With r2SCAN+U, we obtain for monoclinic V₂Si₄O₁₃ (space group C2, no. 5) a density of 2.64 g/cc and an E_hull (compound itself excluded from the hull) of 122 meV/atom. Calculations on orthorhombic TaSeBr (space group Pmn2₁, no. 31) with vdW-DF-cx yield a density of 8.16 g/cc, an E_hull (compound itself excluded from the hull) of 15 meV/atom and a DOS at the Fermi level of 0.29 per eV per atom. Calculations on tetragonal Ta₂MoSn (space group P4/nmm, no. 129) with r2SCAN meta-GGA yield a density of 12.62 g/cc, a cohesive energy (E_coh) of 6.19 eV atom⁻¹ and a DOS at the Fermi level of 0.568 per eV per atom. With r2SCAN meta-GGA, we obtain for monoclinic CaGa₄ (space group C2/m, no. 12) a density of 5.34 g/cc, an E_hull (compound itself excluded from the hull) of -26 meV/atom, a cohesive energy (E_coh) of 3.11 eV atom⁻¹ and a DOS at the Fermi level of 0.15 per eV per atom. With r2SCAN meta-GGA, we obtain for monoclinic Sc₅Th₂Zr₃C₃N₇ (space group Cm, no. 8) a density of 6.81 g/cc, an E_hull (compound itself excluded from the hull) of 105 meV/atom, a cohesive energy (E_coh) of 6.90 eV atom⁻¹ and a DOS at the Fermi level of 0.14 per eV per atom. With r2SCAN+U, we obtain for PtTiCl6 (space group I4122) a density of 2.66 g/cc and an E_hull (compound itself excluded from the hull) of 33 meV/atom. With r2SCAN meta-GGA, we obtain for monoclinic KLi₂Al₃Si₂O₁₀ (space group C2, no. 5) a density of 2.40 g/cc, an E_hull (compound itself excluded from the hull) of 67 meV/atom and a cohesive energy (E_coh) of 5.87 eV atom⁻¹. Calculations on ZrZnAs2 (space group Pmmn) with r2SCAN meta-GGA yield a density of 6.82 g/cc, an E_hull (compound itself excluded from the hull) of 52 meV/atom, a cohesive energy (E_coh) of 3.95 eV atom⁻¹ and a DOS at the Fermi level of 0.28 per eV per atom. Calculations on tetragonal CaMg₄Se₄S (space group I4/m, no. 87) with r2SCAN+rVV10 yield a density of 3.86 g/cc, an E_hull (compound itself excluded from the hull) of 30 meV/atom and a cohesive energy (E_coh) of 4.00 eV atom⁻¹. Calculations on rhombohedral Ti₄GeN₃ (space group R3̄m, no. 166) with r2SCAN meta-GGA yield a density of 5.68 g/cc, a cohesive energy (E_coh) of 6.20 eV atom⁻¹ and a DOS at the Fermi level of 0.558 per eV per atom. With r2SCAN meta-GGA, we obtain for rhombohedral AuInO₂ (space group R3̄m, no. 166) a density of 9.68 g/cc, an E_hull (compound itself excluded from the hull) of 26 meV/atom and a cohesive energy (E_coh) of 4.05 eV atom⁻¹. Calculations on orthorhombic Ca₂TaSbO₇ (space group Imma, no. 74) with r2SCAN meta-GGA yield a density of 5.86 g/cc, an E_hull (compound itself excluded from the hull) of 18 meV/atom and a cohesive energy (E_coh) of 5.97 eV atom⁻¹. In experiments on CuGaO2 (R-3m), the density is 6.034 g/cm³ (X-ray). Calculations on beta-copper gallium oxide with r2SCAN+rVV10 yield a density of 5.92 g/cc, an E_hull (compound itself excluded from the hull) of 181 meV/atom and a cohesive energy (E_coh) of 4.59 eV atom⁻¹. Calculations on BaSn2Bi (space group R-3m) with r2SCAN+rVV10 yield a density of 7.45 g/cc, an E_hull (compound itself excluded from the hull) of 16 meV/atom, a cohesive energy (E_coh) of 3.46 eV atom⁻¹ and a DOS at the Fermi level of 0.41 per eV per atom. Calculations on Ta2Ni23CuIn4Te4 (space group Amm2) with r2SCAN meta-GGA yield a density of 9.68 g/cc, an E_hull (compound itself excluded from the hull) of 30 meV/atom, a cohesive energy (E_coh) of 4.45 eV atom⁻¹ and a DOS at the Fermi level of 0.33 per eV per atom. Calculations on Th2Ni3 (space group Cmcm) with r2SCAN meta-GGA yield a density of 10.92 g/cc, an E_hull (compound itself excluded from the hull) of 9 meV/atom, a cohesive energy (E_coh) of 5.54 eV atom⁻¹ and a DOS at the Fermi level of 0.83 per eV per atom. Calculations on RhPt6Ge (space group I4mm) with r2SCAN meta-GGA yield a density of 18.19 g/cc, an E_hull (compound itself excluded from the hull) of 69 meV/atom, a cohesive energy (E_coh) of 5.55 eV atom⁻¹ and a DOS at the Fermi level of 0.88 per eV per atom. Calculations on rhombohedral CsZr₃CoP₂S₂ (space group R3̄m, no. 166) with r2SCAN meta-GGA yield a density of 5.43 g/cc, an E_hull (compound itself excluded from the hull) of 21 meV/atom, a cohesive energy (E_coh) of 5.41 eV atom⁻¹ and a DOS at the Fermi level of 0.19 per eV per atom. Calculations on monoclinic Li₆₀AgNb₁₁O₆₀ (space group P2/m, no. 10) with r2SCAN meta-GGA yield a density of 3.27 g/cc, an E_hull (compound itself excluded from the hull) of 20 meV/atom and a cohesive energy (E_coh) of 4.92 eV atom⁻¹. Calculations on tetragonal Zr₇RhInSn (space group P4/mmm, no. 123) with DFT (PBEsol) yield a density of 7.86 g/cc, an E_hull (compound itself excluded from the hull) of 35 meV/atom and a DOS at the Fermi level of 0.94 per eV per atom. With r2SCAN meta-GGA, we obtain for tetragonal Mn₁₆Ni₄₇B (space group I4/mmm, no. 139) a density of 8.54 g/cc, an E_hull (compound itself excluded from the hull) of 26 meV/atom, a cohesive energy (E_coh) of 4.51 eV atom⁻¹ and a DOS at the Fermi level of 0.47 per eV per atom. With r2SCAN meta-GGA, we obtain for monoclinic SrPb₂NdAlTi₃O₁₂ (space group C2/c, no. 15) a density of 7.14 g/cc and an E_hull (compound itself excluded from the hull) of 35 meV/atom. Measurements on CaAl2SiO6 (pyroxene, C2/c) find a density of 3.36 g/cm³. Calculations on CaAl2SiO6 (space group P-1) with r2SCAN meta-GGA yield a density of 3.43 g/cc, an E_hull (compound itself excluded from the hull) of 18 meV/atom and a cohesive energy (E_coh) of 6.39 eV atom⁻¹. Calculations on tetragonal Pt₂CoAl (space group P4/mmm, no. 123) with r2SCAN meta-GGA yield a density of 14.32 g/cc, an E_hull (compound itself excluded from the hull) of 25 meV/atom, a cohesive energy (E_coh) of 5.57 eV atom⁻¹ and a DOS at the Fermi level of 0.27 per eV per atom. Calculations on eta-Hf₄Ni₂O with r2SCAN meta-GGA yield a density of 12.88 g/cc, an E_hull (compound itself excluded from the hull) of 11 meV/atom, a cohesive energy (E_coh) of 6.47 eV atom⁻¹ and a DOS at the Fermi level of 0.63 per eV per atom. With r2SCAN meta-GGA, we obtain for tetragonal hafnium carbodiimide (space group P4₂/mnm, no. 136) a density of 3.59 g/cc, an E_hull (compound itself excluded from the hull) of 62 meV/atom and a cohesive energy (E_coh) of 6.41 eV atom⁻¹. With r2SCAN meta-GGA, we obtain for monoclinic Gd₃Be₄ScAl₄O₁₆ (space group Pm, no. 6) a density of 5.24 g/cc, an E_hull (compound itself excluded from the hull) of 76 meV/atom and a cohesive energy (E_coh) of 6.59 eV atom⁻¹. With r2SCAN meta-GGA, we obtain for Hf3Ru2Sn2 (space group I4/mmm) a density of 11.46 g/cc, an E_hull (compound itself excluded from the hull) of 159 meV/atom, a cohesive energy (E_coh) of 5.93 eV atom⁻¹ and a DOS at the Fermi level of 0.76 per eV per atom. Calculations on monoclinic KSr₇V₄O₁₆TeI (space group Cm, no. 8) with r2SCAN meta-GGA yield a density of 4.06 g/cc and a cohesive energy (E_coh) of 5.59 eV atom⁻¹. Calculations on Ni10Co5O16 (space group R-3m) with r2SCAN+U yield a density of 6.50 g/cc and an E_hull (compound itself excluded from the hull) of 44 meV/atom. With r2SCAN meta-GGA, we obtain for CsRbLa2Th2Ti2O12 (space group Pmma) a density of 6.61 g/cc, an E_hull (compound itself excluded from the hull) of 39 meV/atom and a cohesive energy (E_coh) of 6.71 eV atom⁻¹. Calculations on AgHg2BSe4 (space group I-4) with r2SCAN+rVV10 yield a density of 7.31 g/cc, an E_hull (compound itself excluded from the hull) of 49 meV/atom and a cohesive energy (E_coh) of 2.88 eV atom⁻¹.